DFT results

1. cubic NiIrMn6N2 in Fm-3m: PBE+rVV10L net magnetic moment 1.7 μB per atom
2. orthorhombic NbCrS4 in Cmmm, -0.75% (001) biaxial strain: LDA net magnetic moment 0.4 μB per atom
3. hexagonal SnMn3 in P6_3/mmc, magnetic ordering: ferromagnetic: PBEsol net magnetic moment 1.3 μB per atom
4. trigonal Ti2S3Te in P3m1, constrained to the Mo2S3Te lattice: LDA net magnetic moment 0.0 μB per atom